La2Pd2Pt2AgGa3 (I212121)
functional: LDA
density of states within about 0.4 eV of the Fermi level: 0.581 states/eV per atom

HfZr3Sn2N2 (P3m1)
functional: r2SCAN
remark: doubtful
density of states within about 0.4 eV of the Fermi level: 0.459 states/eV per atom

tungsten vanadium iridium oxide (WV2IrO8) (Imm2), neutral v(O) defect (site 4 of 4), 36-atom supercell
functional: r2SCAN
density of states within about 0.4 eV of the Fermi level: 0.203 states/eV per atom
spin polarisation near the Fermi level: 78.76 %
net spin moment of the cell: 8.988 μB
largest spin moment on one atom: 1.466 μB

intermetallic DyTi2In4 (I4/mmm)
functional: PBEsol
density of states within about 0.4 eV of the Fermi level: 1.542 states/eV per atom
spin polarisation near the Fermi level: -40.62 %
largest spin moment on one atom: 4.659 μB

As2Te5 (C2/m)
functional: HSE06+D3(BJ)
density of states within about 0.4 eV of the Fermi level: 0.077 states/eV per atom

Fe6PdNi5 (Cmmm)
functional: r2SCAN
density of states within about 0.4 eV of the Fermi level: 0.624 states/eV per atom
spin polarisation near the Fermi level: -54.75 %
largest spin moment on one atom: 3.043 μB

chromium aluminum phosphide (Cr6AlP) (Pm-3), neutral V(Al) defect, 32-atom supercell
functional: PBEsol
density of states within about 0.4 eV of the Fermi level: 0.682 states/eV per atom

MnCo5Ni2 (P4/mmm), neutral Co vacancy (next to 8 Co and 4 Ni), 32-atom cell
functional: r2SCAN
density of states within about 0.4 eV of the Fermi level: 0.812 states/eV per atom
spin polarisation near the Fermi level: -63.61 %
net spin moment of the cell: 54.98 μB
largest spin moment on one atom: 3.602 μB

Ta2Mo5C3N4 (P-6m2), B(C) defect (next to 3 Mo and 3 Ta), x_B = 11.1%
functional: r2SCAN
density of states within about 0.4 eV of the Fermi level: 0.424 states/eV per atom

strontium niobium oxide (Sr3Nb2O7) (I4/mmm), neutral V(Nb) defect, 24-atom supercell
functional: r²SCAN+D3(BJ)-ATM
density of states within about 0.4 eV of the Fermi level: 0.381 states/eV per atom

TaW3S2Se6 (P-6m2), P(Se) defect (site 1 of 3), on 1 of 18 sublattice sites
functional: r2SCAN
density of states within about 0.4 eV of the Fermi level: 0.166 states/eV per atom

intermetallic Ni4CuIn (F-43m), neutral In(Ni) defect, 24-atom supercell
functional: LDA
remark: not the ground state; doubtful
density of states within about 0.4 eV of the Fermi level: 0.961 states/eV per atom

intermetallic Y2IrGa (P4/mmm)
functional: r2SCAN
density of states within about 0.4 eV of the Fermi level: 0.476 states/eV per atom

intermetallic AgCuNiSn (P2_1/m), neutral V(Sn) defect, 32-atom supercell
functional: PBEsol
density of states within about 0.4 eV of the Fermi level: 0.450 states/eV per atom

Hf4Zr3C2N5 (I4mm), O(C) defect (next to 6 Hf), x_O = 10%
functional: PBEsol
density of states within about 0.4 eV of the Fermi level: 0.279 states/eV per atom

intermetallic La2Ir4AlSn3 (P-4m2), neutral Al(Sn) defect (4-fold site), 30-atom supercell
functional: PBEsol
density of states within about 0.4 eV of the Fermi level: 0.602 states/eV per atom

Ta3Mo (P4/nmm)
functional: LDA
density of states within about 0.4 eV of the Fermi level: 1.098 states/eV per atom

Y5Ge3 (P63/mcm), La substituting for Y (8-fold site), 1 in 20
functional: r²SCAN+SOC
density of states within about 0.4 eV of the Fermi level: 0.533 states/eV per atom

intermetallic Fe2PtNi5 (Pbam)
functional: PBEsol
density of states within about 0.4 eV of the Fermi level: 0.904 states/eV per atom
spin polarisation near the Fermi level: -60.18 %
largest spin moment on one atom: 2.904 μB

Ba2Pt2Ga2SnPbGe2 (C2)
functional: LDA
density of states within about 0.4 eV of the Fermi level: 0.383 states/eV per atom

scandium titanium phosphide (ScTiP) (P4/nmm), neutral N(i) defect, 48-atom supercell
functional: HSE06
density of states within about 0.4 eV of the Fermi level: 0.550 states/eV per atom

intermetallic Ca2Pd3Bi (R-3m), Sr(Ca) defect, x_Sr = 12.5%
functional: MS-B86bl
density of states within about 0.4 eV of the Fermi level: 0.452 states/eV per atom

intermetallic Zn12In (I4/mmm), Ga(Zn) defect (site 3 of 3), x_Ga = 8.33%
functional: BLYP
density of states within about 0.4 eV of the Fermi level: 0.310 states/eV per atom

Sc4GeAsTe2 (P2/m)
functional: HSE06
density of states within about 0.4 eV of the Fermi level: 0.281 states/eV per atom